First-principles data

| compound | space group | method | result |
|---|---|---|---|
| rhombohedral Tl6CdF8 | R-3, No. 148 | r2SCAN | energy offset between the first and second valence bands 0.24 eV |
| orthorhombic Cs3LuAs2 | Ibam, No. 72 | r2SCAN+rVV10 | electron effective mass along a 0.34 m_0; electron effective mass along b 0.43 m_0; electron effective mass along [001] 0.46 m_0 |
| orthorhombic TlSrInF6 | Imma, No. 74 | r2SCAN | convex hull distance ΔE_hull 83 meV/atom; E_coh 4.33 eV per atom; density ρ 5.35 g/cc; DFT+SOC formation energy -3.018 eV per atom |
| tetragonal Sr2Mg4AgAu3 | P-4m2, No. 115 | r2SCAN | reflectivity (450 nm) 76 %; reflectivity (550 nm) 76 %; reflectivity (633 nm) 77 %; reflectivity (650 nm) 77 % |